{"formula": "ZnIn2Bi", "sg": "R3m", "xc": "r²SCAN+rVV10", "mean atoms-in-molecules (AIM) charge on Zn [e]": -0.15, "mean atoms-in-molecules (AIM) charge on In [e]": 0.22, "mean atoms-in-molecules (AIM) charge on Bi [e]": -0.29}